Computed values

Compound & Symmetry & System & Method & Remark & Result \\
\hline
Sr$_{3}$In$_{2}$SnGe & Imm2 & - & PBEsol & - & electronic DOS in a window of about ±0.2 eV centered on the Fermi energy 0.307 states/eV per atom \\
FePt$_{3}$Ni$_{8}$ & P2/m & +3% equibiaxial strain in (100), other strain components zero & PBEsol & - & net magnetization 0.8 μB/atom \\
Sn$_{2}$GeSe$_{6}$ & P$\bar{3}$m1 & - & TPSS & - & computed energy gap 0.1 eV \\
Na$_{2}$TiN$_{2}$ & P$\bar{3}$m1 & - & WC & - & electronic DOS in a window of about ±0.2 eV centered on the Fermi energy 0.248 states/eV per atom \\
FeV2TeS5 & Cm & - & r2SCAN+rVV10 & - & net magnetization 0.2 μB/atom \\
Fe$_{2}$Mn$_{5}$ & Immm & - & PBEsol & doubtful & V/N 10 A^3/atom \\
rhombohedral Gd$_{6}$UO$_{12}$ & - & - & PBEsol+U & - & maximum spin magnetic moment on a single atom 6.830 μ_B \\
Zr$_{2}$TaMn$_{3}$ & P4/mmm & under uniaxial strain of -0.8% in the [001] direction & SevenNet-l3i5 (machine-learned potential) & - & strain energy 0.333 meV per atom; uniaxial stress (+ tensile, − compressive) -0.869 GPa \\
CdCu2O3 & Pmmn & on the lattice of SrCu2O3 & PBEsol & - & average nearest-neighbor distance 2.018 Å; mean distance d$_{avg}$ of the 8 nearest atoms from the Cd site 2.630 Å \\
ordered Mg$_{0.25}$Cd$_{0.75}$S$_{0.25}$Se$_{0.75}$ & P3m1 & -1.5% isotropic strain within the (0001) plane & HSE06 & - & strain along the (0001) plane normal 1.316 % \\
BaMg$_{2}$LaFe & P4/mmm & - & SevenNet-l3i5 (machine-learned potential) & - & bulk elastic modulus 35 GPa \\
Ca$_{3}$ZnO & Pm$\bar{3}$m & +1% isotropic strain within the (110) plane & AM05 & - & electronic DOS in a window of about ±0.2 eV centered on the Fermi energy 0.647 states/eV per atom; strain energy 1.566 meV per atom; average in-plane stress (σ$_{xx}$ + σ$_{yy}$)/2 (tensile > 0) 1.135 GPa \\
RbBiS$_{2}$ & R3m & - & PBEsol & doubtful & reciprocal of the direction-averaged inverse hole effective mass 1.879 m_e \\
Ti$_{3}$Ru$_{2}$Cu & I4/mmm & I4/mmm configuration, 56% heteroatomic pairs & r2SCAN & - & ΔE$_{f}$ -0.6 eV per atom \\
SnGe$_{6}$Se$_{3}$S$_{2}$Te$_{2}$ & Imm2 & pressure: 1 GPa & PET-MAD-S 1.6 (machine-learned potential) & - & V/N 24 A^3/atom \\
Pd$_{4}$Al & I4/m & - & PBEsol & - & V/N 14 A^3/atom \\
PbLa2Nb2O9 & I4/mmm & - & LAK & - & reciprocal of the direction-averaged inverse hole effective mass 0.988 m_e \\
NiSbO4 & I41md, no. 109 & cell parameters taken from NiPO4 & r2SCAN & - & net magnetization 0.2 μB/atom \\
ordered WFe$_{3}$Si$_{0.5}$Ge$_{1.5}$ & I4mm & -2.4% isotropic strain within the (001) plane & PBEsol & - & computed energy gap 0.0 eV \\
BaRhO$_{6}$Br & P312 & - & HSE06 & - & effective mass of electrons 1.43 m_e \\
Ag$_{2}$HgSnS$_{2}$Se$_{2}$ & Cm & - & r2SCAN & doubtful & k at 589 nm 0.821 \\
A15 Cr$_{3}$Ru & - & - & PET-OMat-S (machine-learned potential) & - & VRH shear modulus G 93.61 GPa; Hill Young's modulus E$_{H}$ 247.6 GPa; C$_{11}$ 387.2 GPa; C$_{12}$ 155.0 GPa; C$_{44}$ 81.01 GPa; ν (Hill average) 0.323 \\
USn & R$\bar{3}$m & uniaxial strain ∥ [0001]: +2.4%, transverse dimensions constant & r2SCAN & - & electronic DOS in a window of about ±0.2 eV centered on the Fermi energy 1.292 states/eV per atom; DOS spin polarization near E$_{F}$ 64.32 %; maximum spin magnetic moment on a single atom 2.062 μ_B; strain energy 8.111 meV per atom; uniaxial stress (+ tensile, − compressive) 4.288 GPa \\
MnRe2O8 & P-3m1 & - & CAM-B3LYP & not the ground state & computed energy gap 6.4 eV \\